First-principles data

We ran r²SCAN on Ra2 Sn1 (space group Pnma) and found that its atomic volume is 48.7 A^3/atom.
When As2 Ba1 (space group Pc) is calculated with HSE06, the theoretical Eg (direct) is 0.94 eV.
We ran r²SCAN on Mn4 Pb1 Sb3 (space group Cmcm) and found that its atomic volume is 22.1 A^3/atom.
We ran r2SCAN+U on CoF3 (space group I41/amd) and found that its maximum altermagnetic spin splitting is 0.33 eV, its mean altermagnetic spin-splitting energy ⟨ΔE⟩ is 0.045 eV and its stabilization energy of the best altermagnetic state over the best non-altermagnetic state is 11.5 meV per magnetic atom.